Compound & Space group & Functional & HSE06-calculated limited DOS effective mass of electrons [m₀] \\
\hline
Mg$_2$SeS & R$\bar{3}$m, No. 166 & DFT-HSE06 & 1.66 \\
Cu2ZnGaSi2P3S3 & P2 & DFT-HSE06 & 0.17 \\
ScAlCO & P3m1, No. 156 & DFT-HSE06 & 1.77 \\